Calculated properties

| compound | case | theory | remark | result |
|---|---|---|---|---|
| LaAlO3 in the amorphous state | reaction La-O + HF → La-F + H-O of one molecule with one La-O bond, at one 2.5 Å bond picked as typical, with the attacked La bonded to 8 O, and the leaving O to 1 Al and 3 La at angles of 92°, 98° and 104° to the bond, before the molecule comes | r2SCAN+rVV10 | a learned potential made the glass | Bader charge on the attacked La atom 2.16 e; net Bader charge on the departing O -1.51 e |
| La2Si2O7 in the amorphous state | reaction La-O + H2O → La-OH + H-O of one molecule with one La-O bond, at one 2.16 Å bond picked for a low transition state, with the attacked La bonded to 6 O, and the leaving O to 3 La at angles of 127° and 138° to the bond, at the transition state | r2SCAN+rVV10 | a learned potential made the glass; the attacked bond doesn't fully break; a higher saddle may lie on the way | Bader charge on the attacked La atom 2.23 e; net Bader charge on the departing O -1.34 e; Bader charge of the oxygen from the molecule -1.30 e; AIM charge on the hydrogen atom being transferred 0.60 e |